Compound & System & Method & Remark & F–W bond length [Å] & z − z(top heavy atom of the adsorbate-free surface) [Å] \\
\hline
hydroxylated w-ZnO(10$\bar{1}$0), 3.0 OH_t + 3.0 OH_b + 3.0 H$_{2}$O per nm² & F atom (in F5W; bonded to W) of the adsorbed product of the step O-H* + WF6 → O-WF5* + HF, adsorption density 0.75 nm⁻² & r²SCAN+rVV10 & the product may have lower forms & 1.88 & 3.3 \\